First-principles data

cubic perovskite SrCrO$_3$ | GGA-PBEsol | volume 10.8 Å³ per atom
Cr$_2$SbCl (space group R-3m) | GGA-PBEsol | density of states within about 0.2 eV of the Fermi level 0.340 states/eV per atom | mean Fermi velocity 3.364 10⁵ m/s | spin polarisation near the Fermi level 72.55 % | largest spin moment on one atom 3.695 μB